Compound & Symmetry & Functional & Total magnetic moment per atom [Bohr magnetons per atom] \\
\hline
Li2TlLuO4 & P21/m & r2SCAN & 0.00 \\
SrAg2Sn2 & I4/mmm & r2SCAN & 0.00 \\